Calculated properties

- amorphous oxide with a metal composition of In:Ga:Zn = 2:3:1, Ga atom (bonded to 4 O; to 5 O without the defect; 2.14 Å from the defect) at an O vacancy holding one H (charge -1; as H on metal; the missing O was bonded to 1 In, 1 Ga and 2 Zn; nearest metals Zn at 1.8 Å, Zn at 1.9 Å, Ga at 2.1 Å, In at 2.4 Å and In at 3.4 Å): LAK on r²SCAN geometries (remark: such values missed their lab check; a learned potential made the glass; metals trap two of the electrons, and in HSE06 such forms are almost never as stable as charge +1) C_Q(⁷¹Ga) 47.8 MHz
- amorphous Ga-Zn oxide (Ga:Zn = 2:1), Ga atom (bonded to 4 O; 3.43 Å from the defect) at interstitial H (charge -1; as H on metal; nearest metals Ga at 1.6 Å, Ga at 2.7 Å, Zn at 2.8 Å, Zn at 3.0 Å and Ga at 3.0 Å): LAK on r²SCAN geometries (remark: such values missed their lab check; a learned potential made the glass; usually not the lowest form at this charge; includes a lasting rearrangement of the glass) C_Q(⁷¹Ga) -14.9 MHz